Computed values

| compound | space group | case | functional | result |
|---|---|---|---|---|
| AuCu3-type LaTl3 | - | - | DFT (PBE) | ħω_p (directional average) 5.391 eV; ρ_0λ averaged over transport directions 13.34 10⁻¹⁶ Ω m² |
| ZnGeCl6 | - | nanosheet | HSE06@PBE | calculated VBM–CBM gap 4.05 eV |
| Al4ZrC4 | P-3m1, no. 164 | -3% uniaxial strain along [1-100] | SevenNet-0 (machine-learned potential) | strain energy 8.325 meV per atom; longitudinal stress in uniaxial tension (+) or compression (−) -7.324 GPa |
| ordered W0.875Mo0.125 | C2/m, no. 12 | -0.8% uniaxial strain along [010] | GFN1-xTB (tight binding) | volume per atom 17.1 Å3/atom |